First-principles data

With HSE, we obtain for Cu2SrO4 (I41/amd, tetragonal) a formation energy per atom of -1.2 eV per atom.